- GB diffusion of B in the Σ5 (310)[001] symmetric tilt GB of fcc Ir: RPBE (remark: the same calculation in r2SCAN missed its lab check) B interstitial migration barrier along [001] 1.02 eV, B interstitial migration barrier along [1-30] 0.95 eV
- Si(100)-(2×1) with every dimer capped by one NH2 and one H, the NH2 groups aligned on one side of the row, N atom (in N2, which has no bond to the surface; bonded to N; one of 2 alike) of reacted N2O (split into N2 (with no bond to the surface) and O (on Si)), coverage 0.85 per nm²: r²SCAN+rVV10 (remark: other products may be lower) bonded N–N distance 1.09 Å, height relative to the topmost heavy atom of the surface before adsorption 1.6 Å
- bare AlN(10-10), surface Al atom (bonded to 3 N, and to Cl of the adsorbate; 0.1 Å below the adsorbate-free surface's top heavy atom; one of 2 alike) beside intact adsorbed Si2Cl6, coverage 1.08 per nm²: PBEsol ΔSCF on r²SCAN+rVV10 geometries (remark: its lab check passed, but had no case like this; its calibration, in a metal, may not carry over; at best metastable, as a reacted form is lower) binding energy E_b of the aluminum 2p3/2 level with respect to the vacuum level of the surface without adsorbates (calibrated to one measured line) 78.13 eV
- polar orthorhombic (Pca21) Hf0.75Zr0.25O2 with Ge on 3.12% of the cation sites, stress-free, one quasi-random Hf23Zr8GeO64 cell: r²SCAN+rVV10 (remark: not checked against measurements) polycrystalline bulk modulus in the Hill approximation 213 GPa, G_VRH 112 GPa
- (-111)-oriented monoclinic HfO2 with a hydroxylated surface holding 2.3 terminal OH, 2.3 bridged OH and 2.3 H2O per square nanometre, Ru atom (bonded to 4 O, and to 2 O of the surface) of intact adsorbed RuO4, coverage 0.76 per nm²: r²SCAN on r²SCAN+rVV10 geometries (remark: a bond of the surface opens; less sure, as electrons probably drifted into a level that the hole pulls down) net Bader charge of the core-ionized ruthenium atom, core-hole charge included 1.72 e, Bader electrons gained by the adsorbate upon core-hole creation (overestimates the charge transfer) 0.78
- alpha-AlF3 (01-12), 6-fold coordinated site, reaction Al* + F* + HCl(g) → AlCl* + HF(g) at a top Al atom (originally bonded to 6 F), 1.92 nm² cell: RPBE//r²SCAN+rVV10 (remark: not checked against measurements) reaction energy for uptake of the ligand 0.42 eV
- GaN in P63mc, recoiling N atom, wurtzite structure, bonded to 4 Ga, 192-atom cell at 0 K, kicked along [0.11 0.08 -0.19 -1], 10° from pointing at a bonded neighbour, on a line that passes 0.3 Å from the Ga atom 1.9 Å ahead: r²SCAN molecular dynamics max. PKA displacement (E_PKA = 11.9 eV) 1.31 Å, max. PKA displacement (E_PKA = 14.3 eV) 1.38 Å, max. PKA displacement (E_PKA = 17.2 eV) 1.43 Å, max. PKA displacement (E_PKA = 20.6 eV) 1.52 Å, max. PKA displacement (E_PKA = 24.8 eV) 1.85 Å, max. PKA displacement (E_PKA = 29.7 eV) 3.19 Å
- beta-gallium oxide, pair made of a Mg dopant on a Ga site and a Mg dopant on a Ga site, charge +1, spin 3/2, on the Ga site with 6 O at a mean 2.00 Å and the Ga site with 6 O at a mean 2.00 Å, about C1 symmetry, nucleus: O with 2 Ga at 1.91 to 2.12 Å and 1 Mg at 2.15 Å, with the most spin: PBEsol on HSE06 geometries ¹⁷O isotropic hyperfine coupling constant -7.58 MHz, anisotropic ¹⁷O hyperfine coupling constant b (A∥ = a + 2b) -27.8 MHz, ¹⁷O nuclear quadrupole coupling e²Qq/h -7.37 MHz, N↑ − N↓ in the atom's Voronoi cell 0.574 electrons
- MoO2(ads) → MoO(ads) + O(ads) on Mo3Si(110) (Si termination, Si precoverage 14.8 nm⁻²), 1.35 nm² cell: r²SCAN+rVV10//rev-vdW-DF2 (remark: the same calculation in rev-vdW-DF2 missed its lab check on clean surfaces' barriers; the layer has a lower arrangement that the search missed; the saddle has no imaginary mode on a rigid slab; the surface itself rearranges; a lower path, on which other bonds change too, may exist; the barrier may be too low, as DFT didn't follow the whole path) transition-state energy relative to that on the clean surface, both referenced to the gas phase -0.33 eV
- excess oxygen atom in a-Cu50Ta50, in one cell, at the highest saddle of the easiest endless path, with nearby atoms Cu 1.93, Ta 2.01, Ta 2.06, Ta 2.36 Å away, without zero-point energy: DFT-r2SCAN (remark: not checked against measurements; for H in metallic glasses such barriers are mostly above the measured ones; a learned potential made the glass) per-atom activation energy of the permeation coefficient with spin-triplet O2 gas as the reference -2.12 eV, diffusion barrier 2.04 eV
- hydroxylated α-cristobalite SiO2(101) with 4.9 nm⁻² single (≡Si–OH) silanols, one impact of a neutral 25 eV Ar atom, incident along the normal, aimed at a point 0.1 Å from the highest Si atom, on a line that passes 0.87 Å from O at the top and 1.68 Å from H 0.1 Å above the top, slab at 0 K, depths below the host's highest atom, negative above it: r²SCAN molecular dynamics (remark: one trajectory, not a mean) projectile depth in the 60.8 fs snapshot 0.09 Å, projectile depth in the 100.4 fs snapshot -0.56 Å, projectile depth in the 139.4 fs snapshot -1.25 Å, projectile depth in the 178.4 fs snapshot -1.97 Å, projectile depth in the 217 fs snapshot -2.70 Å
- t-phase Hf0.5Zr0.5O2 (space group P42/nmc) with 12.5 cation% Sc and 6.25 cation% W, stress-free, one quasi-random Hf13Zr13Sc4W2O64 cell: DFT (LDA) (remark: not checked against measurements; the tetragonal cell is distorted, and is tetragonal only on average) shortest axis of the pseudocubic unit cell 5.010 Å, middle pseudocubic lattice parameter 5.030 Å, long-axis lattice parameter of the pseudocubic cell 5.108 Å
- hydroxylated wurtzite ZnO(10-10) slab with surface densities of 3.0 terminal OH, 3.0 bridging OH and 3.0 H2O per nm², C atom (in C5H5Mg; bonded to H, 2 C and Mg; one of 5 alike) of the adsorbed product of the step O-H* + MgCp2 → O-Mg(C5H5)* + CpH, coverage 0.75 per nm²: r²SCAN ΔSCF on r²SCAN+rVV10 geometries (remark: its lab check passed, but had no case like this; the product may have lower forms) binding energy E_b of the carbon 1s level with respect to the vacuum level of the surface without adsorbates (calibrated to one measured line) 288.27 eV
- interstitial H in amorphous In-Sc oxide (In:Sc = 5:1): DD-PBE0 (remark: a learned potential made the glass; not checked against measurements; only 4 of 12 sites gave a value; in r2SCAN it would probably ionise first at most sites) σ_sites of the minimum single-hop barrier for H moving from a metal to a hydroxyl, q = -1 0.28 eV
- a parallel bilayer of MgCl2 in AbC AbC stacking, sites lettered from the bottom, anions in capitals: r²SCAN+rVV10 (remark: not checked against measurements) E_VBM relative to the top-surface vacuum level, at k = Γ + 0.21(K − Γ) -8.565 eV, contribution of layer 1 from the bottom to the valence band maximum 50 %, contribution of layer 2 from the bottom to the valence band maximum 50 %
- pair of substitutional N atoms on adjacent top and bottom Se sites in freestanding monolayer 2H-MoSe2: rev-vdW-DF2 (remark: not checked against measurements) defect formation energy in the neutral charge state, with chemical potentials set by N2 gas and solid Se 2.54 eV